First-principles data

PBE gives In<sub>6</sub>As<sub>4</sub>SbP (Cm, No. 8) a calculated density of 5.239 g cm⁻³, a mean nearest-neighbour distance of 2.656 Å, a lattice parameter a of 7.616 Å, a b lattice parameter of 13.21 Å, a c-axis length of 7.619 Å and an interaxial angle β in the conventional cell of 109.3 °.

PBEsol gives lanthanum lutetium oxide(11-20) surface (P3m1, No. 156) (film thickness 7.5 Å) an electron affinity (EA) of 1.4 eV.

PBEsol gives ScInO<sub>3</sub>(0001) surface (R-3, No. 148) (film thickness 19.1 Å) a specific surface energy of 1.2 J/m².

r2SCAN gives TiTaCN(11-20) surface (R3m, No. 160) (film thickness 4.6 Å) a work function Φ of 3.8 eV.

PBEsol predicts that zinc-blende indium antimonide(110) surface (F-43m, No. 216) (film thickness 9.2 Å) has an ionisation energy of 4.6 eV. Experimentally, it has an ionisation energy of 4.84 eV (single crystal, (110) face, 1x1 surface).

GFN1-xTB (tight binding) predicts that niobium diselenide (P6<sub>3</sub>/mmc, No. 194) has a density of states within about 0.4 eV of the Fermi energy of 1.067 states/eV per atom.

PBEsol gives Y<sub>2</sub>Sc<sub>2</sub>Si<sub>2</sub>O<sub>9</sub>F (P1, No. 1) (near configuration) a lattice parameter a of 6.434 Å, a b lattice parameter of 7.782 Å, a c-axis length of 9.371 Å and a shortest F···F pair distance d<sub>min</sub> of 2.593 Å.

PBEsol predicts that Sc<sub>3</sub>In<sub>2</sub>N<sub>5</sub> (R-3m, No. 166) has a lattice parameter a of 3.234 Å and a c-axis length of 38.91 Å.

PBEsol gives the (10-10) surface of Zr2InC MAX phase (P63/mmc) (8.7 Å film) a mean nearest-neighbour distance of 2.442 Å, an extent of the slab's atomic coordinates along the surface normal of 7.655 Å and a shortest interatomic distance d<sub>min</sub> of 2.191 Å.

PBEsol predicts that a neutral Si monovacancy (site 8 of 8) in GeSi<sub>8</sub>C<sub>3</sub> (P3m1, No. 156) (periodic cell with 36 atoms) has a density of states within about 0.4 eV of the Fermi energy of 0.202 states/eV per atom.

r2SCAN gives PdAl<sub>2</sub>(311) surface (Fm-3m, No. 225) (film thickness 8.9 Å) a specific surface energy of 1.7 J/m².

PBE0@PBE predicts that wurtzite magnesium telluride(11-20) surface (film thickness 6.8 Å) has an electron affinity (EA) of 2.5 eV.